With hybrid DFT (HSE06), we obtain for interstitial Li in PbZrO3 (Pbam) a nearest-neighbour distance dNN of Li (neighbour: O), charge +1 of 2.00 Å.